{"formula": "α-cristobalite SiO2(101) with 4.9 Q³ silanols/nm²", "case": "B atom (in C4H10BO2; bonded to 2 O, and to O of the surface) of the adsorbed product of the step O-H* + B(OEt)3 → O-B(OEt)2* + EtOH, coverage 0.61 per nm²", "xc": "HSE06 ΔSCF on r²SCAN+rVV10 geometries", "remark": "its lab check passed, but had no case like this; the product may have lower forms", "B 1s core-level binding energy (CLBE, from the surface's pre-adsorption vacuum level, aligned to one measured peak) [eV]": 198.20}
{"formula": "bare GaN(10-10)", "case": "B atom (in B2H6; bonded to 4 H) of reacted B2H6 (rearranged), coverage 1.01 per nm²", "xc": "PBEsol ΔSCF on r²SCAN+rVV10 geometries", "remark": "its lab check passed, but had no case like this; other products may be lower", "B 1s core-level binding energy (CLBE, from the surface's pre-adsorption vacuum level, aligned to one measured peak) [eV]": 194.19}